Within PBE, a rock salt silver chloride(001) slab (film 16.8 angstroms in thickness) is found to have a surface energy per unit area of 0.1 J m⁻². a mercury telluride(110) slab [F4̄3m] (film 7.0 angstroms in thickness) was studied in Stillinger-Weber (force field), where its surface energy per unit area equals 0.4 J m⁻². Within PBE, a beta-silicon nitride(0001) slab (film 5.9 angstroms in thickness) is found to have a surface energy per unit area of 2.6 J m⁻². Experimentally, Si3N4 (phase not stated) has a mean surface energy of 1.8 J/m² (powder, clean, not oxidised). The (001) face of altaite (lead telluride) (film 12.9 angstroms in thickness) was studied in WC, where its surface energy per unit area equals 0.3 J m⁻². a wurtzite zinc telluride(112̄0) slab [P6₃mc] (film 6.4 angstroms in thickness) was studied in PET-OMat-S (machine-learned potential), where its surface energy per unit area equals 0.2 J m⁻². As measured, ZnTe (F-43m) has a surface energy of 0.56 J/m² ((110) face, fracture energy, fracture experiments). a Ge₂Si₅C(100) slab [I4̄] (film 10.5 angstroms in thickness) was studied in PBE, where its surface energy per unit area equals 1.3 J m⁻². an ordered Hf₀.₅Ti₀.₅O₂(001) slab [P2/c] (film 7.7 angstroms in thickness) was studied in PBE, where its surface energy per unit area equals 1.0 J m⁻². Within PET-OMat-S (machine-learned potential), a chromium monosilicide(001) slab [P2₁3] (film 4.5 angstroms in thickness) is found to have a surface energy per unit area of 1.8 J m⁻². Within PBEsol+D3, the (100) surface of InGaAlAs3 [Imm2] (4.1 Å film) (remark: doubtful: it includes the strain energy of another functional's geometry) is found to have a surface energy per unit area of 0.7 J m⁻². Within PET-OMat-S (machine-learned potential), the (11-20) surface of InGaAs2 [P3m1] (6.3 Å film) is found to have a surface energy per unit area of 0.4 J m⁻². a L12 FeNi₃(111) slab (film 4.0 angstroms in thickness) was studied in PBEsol, where its surface energy per unit area equals 2.4 J m⁻². a 6R-calcium disilicide(112̄0) slab [R3̄m] (film 5.8 angstroms in thickness) was studied in r2SCAN (remark: doubtful: it includes the strain energy of another functional's geometry), where its surface energy per unit area equals 0.9 J m⁻². Within r2SCAN, an InBNSb(112̄0) slab [P3m1] (film 5.4 angstroms in thickness) (remark: doubtful: it includes the strain energy of another functional's geometry) is found to have a surface energy per unit area of 0.4 J m⁻². The (100) face of barium copper gallium phosphide BaCuGaP₂ [I4̄m2] (film 7.9 angstroms in thickness) was studied in vdW-DF-cx (remark: doubtful: it includes the strain energy of another functional's geometry), where its surface energy per unit area equals 0.9 J m⁻². Within CHGNet 0.3.0 (machine-learned potential), the (010) face of iron nickel boride FeNiB₂ [Amm2] (film 7.3 angstroms in thickness) is found to have a surface energy per unit area of 1.6 J m⁻². an intermetallic CoPd₂Ni₃(010) slab [Amm2] (film 3.7 angstroms in thickness) was studied in MACE-MPA-0 (machine-learned potential), where its surface energy per unit area equals 1.8 J m⁻². The (11-20) surface of Zn5SeTe4 [R3m] (4.2 Å film) was studied in r2SCAN+D3(BJ) (remark: doubtful: it includes the strain energy of another functional's geometry), where its surface energy per unit area equals 0.4 J m⁻². Within SevenNet-l3i5 (machine-learned potential), the (100) surface of rutile VO2 [P42/mnm] (11.4 Å film) is found to have a surface energy per unit area of 0.9 J m⁻². Within SevenNet-l3i5 (machine-learned potential), the (110) surface of RhCoAl2 [P4/mmm] (6.2 Å film) is found to have a surface energy per unit area of 1.8 J m⁻². Within optB88-vdW, an alpha-iron(111) slab (film 4.0 angstroms in thickness) (remark: doubtful: it includes the strain energy of another functional's geometry) is found to have a surface energy per unit area of 3.1 J m⁻². Experimentally, Fe (Im-3m) has a mean surface energy of 2.1 J/m² (generally measured just below the melting point). The (100) surface of InAl2As2Sb [Imm2] (8.4 Å film) was studied in PET-OMAD-S (machine-learned potential), where its surface energy per unit area equals 0.6 J m⁻². Within LDA, an intermetallic TiRu₂Cu(110) slab [P4/mmm] (film 6.5 angstroms in thickness) (remark: doubtful: it includes the strain energy of another functional's geometry) is found to have a surface energy per unit area of 2.5 J m⁻². a L12 CdPt₃(111) slab (film 4.6 angstroms in thickness) was studied in vdW-DF-C09 (remark: doubtful: it includes the strain energy of another functional's geometry), where its surface energy per unit area equals 2.0 J m⁻². Within r2SCAN, the (001) surface of η-AuSn4 [Ccce] (12.9 Å film) (remark: doubtful: it includes the strain energy of another functional's geometry) is found to have a surface energy per unit area of 0.5 J m⁻². The (11-20) surface of AlBN2 [R3m] (8.5 Å film) was studied in PBEsol, where its surface energy per unit area equals 1.4 J m⁻². a copper germanium selenide(010) slab [Cc] (film 6.0 angstroms in thickness) was studied in r2SCAN, where its surface energy per unit area equals 0.4 J m⁻². Within SevenNet-l3i5 (machine-learned potential), an intermetallic ZnAl(112̄0) slab [R3̄m] (film 5.7 angstroms in thickness) is found to have a surface energy per unit area of 0.7 J m⁻². Within LDA, a δ-tungsten mononitride(112̄0) slab [P6̄m2] (film 5.7 angstroms in thickness) (remark: doubtful: it includes the strain energy of another functional's geometry) is found to have a surface energy per unit area of 2.3 J m⁻². Within PBEsol, the (11-20) surface of MgCdZn2S4 [P3m1] (7.8 Å film) is found to have a surface energy per unit area of 0.5 J m⁻². Within PBEsol, the (100) face of cobalt nickel silicide CoNi₂Si₆ [I4/mmm] (film 3.8 angstroms in thickness) (remark: doubtful: it includes the strain energy of another functional's geometry) is found to have a surface energy per unit area of 1.8 J m⁻². Within PBE+D3(BJ), a rutile-type silica(110) slab (film 5.9 angstroms in thickness) (remark: doubtful: it includes the strain energy of another functional's geometry) is found to have a surface energy per unit area of 1.4 J m⁻². In the lab, SiO2 (phase not stated) shows a mean surface energy of 0.2577 J/m² (powder, filler surface in air, sum of dispersion and polar components, gravimetric wetting measurement). an ordered ZnS₀.₇₅Te₀.₂₅(112̄0) slab [P3m1] (film 5.9 angstroms in thickness) was studied in r2SCAN (remark: doubtful: it includes the strain energy of another functional's geometry), where its surface energy per unit area equals 0.4 J m⁻².